First-principles data

| Formula | Space group | Case | Theory | PBEsol+U+V mean deinsertion voltage from the starting composition to the Li-free host [V] |
|---|---|---|---|---|
| lithium manganese oxide LiMn2O4 | Imma | element: Li | PBEsol+U+V (each end's U and V by linear response) | 4.38 |
| LiCrGeO4 | Imma | element: Li | PBEsol+U+V (each end's U and V by linear response) | 5.63 |